Simulation summary

| Crystal | Symmetry | System | Functional | Remark | Result |
|---|---|---|---|---|---|
| gaseous SiH3(hfac) | - | name: (hexafluoroacetylacetonato)silane | PBE0-D3(BJ)//ωB97X-D3(BJ) | not checked against measurements | vertical ionization energy 10.32 eV; adiabatic ionization energy (the cation is in loosely held pieces) 9.05 eV; vertical electron affinity 1.27 eV; adiabatic electron affinity 2.16 eV; anion vertical detachment energy 2.85 eV |
| gaseous GaMe(CH2Ph) | - | name: (benzyl)(methyl)gallium | ωB97M-V//ωB97X-D3(BJ) | not checked against measurements | adiabatic electron affinity 1.36 eV |
| am-InGaZnO4 | - | Ga atom (bonded to 4 O; 2.60 Å from the defect) at an O vacancy holding one H (charge +1; as H on metal; the missing O was bonded to 1 In, 1 Ga and 1 Zn; nearest metals Zn at 1.9 Å, Ga at 2.0 Å, In at 2.2 Å, Ga at 2.6 Å and Ga at 2.9 Å) | r²SCAN | not checked against measurements; a learned potential made the glass; without the cell's charged background, about 0.2 eV higher per unit of positive charge; with the core hole its sign may differ | initial-state Ga 1s binding-energy shift (relative to its element's mean in the defect-free film) -0.18 eV; initial-state Ga 1s binding-energy shift (relative to the same atom without the defect) -0.13 eV |
| clean Ru(0001) surface | - | (1,3-cyclohexadiene)(p-cymene)ruthenium adsorbed on a full inhibitor layer of bis(dimethylamino)dimethylsilane (bound by SiMe2(NMe2)2 → SiC6H17N2* + ½ H2; 1.9 per nm²), less one molecule per cell,, 1.57 nm² cell | optB88-vdW//r²SCAN+rVV10 | not checked against measurements; it binds more strongly between the inhibitors | molecular adsorption energy (negative if bound) -1.59 eV |
| zinc blende AsGa | F-43m | B–H defect pair (B_Ga–H_i), charge -1, atom: As with 1 B at 2.13 Å and 3 Ga at 2.45 to 2.48 Å, 2.1 Å from the defect | r²SCAN | - | Bader charge of As (ground state) -0.55 e; change in the Bader charge of As (from the perfect crystal) 0.12 e |
| reaction SiH2SiH2* → 2 SiH2* on Co/Si-terminated CoSi(100) precovered with 12.8 Si per nm² | - | 1.17 nm² cell | harmonic transition-state theory on rev-vdW-DF2 | this method missed its lab check on clean surfaces' barriers; the surface itself rearranges | log10 of the forward rate constant in s⁻¹ (200 °C) 1.2; log10 of the forward rate constant in s⁻¹ (300 °C) 3.3; log10 of the forward rate constant in s⁻¹ (400 °C) 4.8 |
| C2H5(a) → CH3(a) + CH2(a) on the platinum (111) surface | - | - | rev-vdW-DF2 | not checked against measurements | reaction energy (each species adsorbed separately) 0.23 eV |
| amorphous indium gallium zinc oxide with an atomic ratio of In:Ga:Zn = 1:3:6 | - | Zn atom (bonded to 5 O; 3.29 Å from the defect) at an O vacancy holding one H (charge +1; as H on metal; the missing O was bonded to 1 Ga and 3 Zn; nearest metals Zn at 1.8 Å, Zn at 1.9 Å, Zn at 2.3 Å, Ga at 2.8 Å and Zn at 3.3 Å) | LAK on r²SCAN geometries | such values missed their lab check; a learned potential made the glass | quadrupole coupling C_Q of ⁶⁷Zn 14.2 MHz |
| c-AsB | - | substitutional N impurity at the As site (N_As), neutral | r²SCAN | - | displacement of N from the lattice site 0.00 Å |
| reaction hfac* + O* → CF3C(O)CC(CF3)O* + OH* on Rh(111) | - | hfac: hexafluoroacetylacetonate | r²SCAN+rVV10//rev-vdW-DF2 | the same calculation in rev-vdW-DF2 missed its lab check; the slab's lower magnetic state isn't used | activation barrier from the separately adsorbed reactants 1.65 eV |
| monoclinic β-Ga2O3 (C2/m) with 2.5% of the Ga atoms replaced by Sn (9.5×10²⁰ cm⁻³) | - | periodic array of neutral dopants, site beside 6 O, at the undoped r2SCAN lattice, no spin-orbit coupling | TASK on r²SCAN geometries | the same calculation in HSE06 missed its lab check | Fermi level above the valence band edge 4.914 eV; rise of the absorption edge 0.867 eV; optical effective mass of the electrons 0.443 m_e; unscreened plasma energy 1.72 eV |
| bare Co(0001) surface | - | ordered monolayer of the thiol C11H24OS (R-SH → RS* + ½ H2, R = 11-hydroxyundecyl), 3.81 molecules per nm², 1 per cell | rev-vdW-DF2 | - | number of gauche bonds in the tails 0 per cell; mean number of bonds to the surface 3 per molecule; mean bond length from the molecule's S to the surface's Co 2.23 Å |
| cubic CaF2 | - | substitutional Ge impurity at the Ca site (Ge_Ca) | DD-RSH-CAM | a further charge may be stable | highest stable charge 2 e; lowest stable charge -4 e |
| m-HfO2 | - | H–O defect pair (H_i–O_i), charge 0, spin 1/2, about C1 symmetry, nucleus: O with 3 Hf at 2.03 to 2.11 Å, 2.35 Å from the atom with the most spin | DD-PBE0 on HSE06 geometries | this charge is never the stable one | isotropic ¹⁷O hyperfine coupling a -25.0 MHz; axial ¹⁷O hyperfine coupling b (A∥ = a + 2b) -13.2 MHz; quadrupole coupling eQVzz/h of ¹⁷O 1.03 MHz; net spin on the atom (in its Voronoi cell) 0.075 electrons |
| amorphous SiO2 with 4.1×10¹⁴ OH/cm² | - | reaction O-H* + O-HfI3* → (O)2HfI2* + HI (later ligand exchange; following O-H* + HfI4 → O-HfI3* + HI; the grafted Hf is bonded to one O and one OH of the surface), 1.45 nm² cell | HSE06-D3(BJ)//r²SCAN+rVV10 | r2SCAN+rVV10 missed its lab check on barriers; one patch of a glass that a learned potential made | activation barrier 0.60 eV; reverse barrier (from the adsorbed products) 0.36 eV; overall barrier (largest rise from any state to a later one, desorption included) 0.77 eV |
| the gas-phase reaction MoOCl4 + Si(NH2)(OSiH3)3 → Mo(OSi(OSiH3)3)(NH2)Cl4 | - | second reactant: a molecular model of an amino group on oxide; surface modeled: silicon oxynitride | transition-state theory with Eckart tunneling on PBE0-D3(BJ)//ωB97X-D3(BJ) (ωB97X-V for some structures) | not checked against measurements | log10 of the rate constant in cm³ molecule⁻¹ s⁻¹ (100 °C, high-pressure limit) -28.0; log10 of the rate constant in cm³ molecule⁻¹ s⁻¹ (200 °C, high-pressure limit) -25.8; log10 of the rate constant in cm³ molecule⁻¹ s⁻¹ (300 °C, high-pressure limit) -24.3; log10 of the rate constant in cm³ molecule⁻¹ s⁻¹ (400 °C, high-pressure limit) -23.3 |
| graphite(0001) | - | one impact of a neutral 5 eV Ar atom, incident at 45° from the normal, on a line that passes 1.47 Å from C at the top and 0.92 Å from C at the top, slab at 0 K, depths below the host's highest atom, negative above it | r²SCAN molecular dynamics | the total energy wasn't well conserved; one trajectory, not a mean | kinetic energy of the projectile (at 1.3 fs) 5.03 eV; kinetic energy of the projectile (at 15.6 fs) 4.95 eV; kinetic energy of the projectile (at 28.6 fs) 4.51 eV; kinetic energy of the projectile (at 44.2 fs) 3.04 eV; kinetic energy of the projectile (at 49.4 fs) 2.57 eV; kinetic energy of the projectile (at 62.4 fs) 2.26 eV |
| gas-phase addition pathway from WOF4 + NH3 to W(NH2)(OH)F4 | - | - | ωB97X-D3(BJ) | - | H-N distance (broken bond, in the product) 3.74 Å; H-N Mayer bond order (broken bond, in the product) 0.00; W-N distance (new bond in the product) 1.93 Å; W-N Mayer bond order (new bond in the product) 1.33; H-O distance (new bond in the product) 0.97 Å; H-O Mayer bond order (new bond in the product) 0.93 |
| rutile (O2Ti) | - | substitutional Si impurity at the Ti site (Si_Ti) | r²SCAN with HSE06 band edges | - | lowest stable charge 0.00 e |
| CoSi2 | Fm-3m | free-standing (100) nanofilm (thickness 1.77 nm), 13 atomic layers, both faces Si-terminated, 300 K, current along [011] | PBEsol on rescaled r²SCAN geometries | not checked against measurements | ballistic conductance per width (Fermi level shifted by -0.2 eV) 19.3 G₀/nm; ballistic conductance per width (Fermi level shifted by -0.1 eV) 19.7 G₀/nm; ballistic conductance per width (Fermi level shifted by +0.1 eV) 18.2 G₀/nm; ballistic conductance per width (Fermi level shifted by +0.2 eV) 17.0 G₀/nm |
| gas-phase reaction Hf(MeCp)(OtBu)3 → Hf(MeCp)(OtBu)2 + OtBu | - | - | a collision-limit estimate on ωB97M-V//PBE0-D3(BJ) | not checked against measurements | log10 of an upper bound on the high-pressure rate constant in s⁻¹ (200 °C) -32.8; log10 of an upper bound on the high-pressure rate constant in s⁻¹ (300 °C) -23.4; log10 of an upper bound on the high-pressure rate constant in s⁻¹ (400 °C) -16.9 |
| AuCa | Cmcm | r2SCAN structure, axes a < c < b | LAK + Boltzmann transport with a constant mean free path | not checked against measurements | transverse orbital magnetoresistance Δρ/ρ (averaged over three axes, with field times mean free path at 100 T nm) 1.1 %; transverse orbital magnetoresistance Δρ/ρ (averaged over three axes, with field times mean free path at 1000 T nm) 36 %; longitudinal orbital magnetoresistance Δρ/ρ (averaged over three axes, with field times mean free path at 100 T nm) 0.47 %; longitudinal orbital magnetoresistance Δρ/ρ (averaged over three axes, with field times mean free path at 1000 T nm) 14 % |
| 6-atom Cu cluster on bare Si0.5Ge0.5(100), with buckled dimers (p(2×2)) | - | lowest heaped or upright form | r²SCAN+rVV10 | an atom lies within the surface | shortest Cu-Cu distance within the cluster 2.43 Å; shortest distance to a surface Si atom 2.31 Å; net Bader charge on the cluster -0.15 e; net Hirshfeld spin moment on the cluster 0.1 μB; adhesion energy against the free cluster frozen in this shape (positive if bound) 11.94 eV |
| S segregant at the N-terminated Cu(111)/WC-type TaN(0001) coincidence interface | - | one solute atom per 0.66 nm², matched at 4:3 surface cells, rotated by 30°, TaN strained by -0.6% and -0.6% | GGA-PBEsol | the same calculation in r2SCAN missed its lab check; an idealized interface, with no sites tried inside the TaN; the fracture surfaces are metastable | Rice-Wang change in the work of separation per solute atom (negative if embrittling) (solute on the TaN fracture surface) -1.47 eV |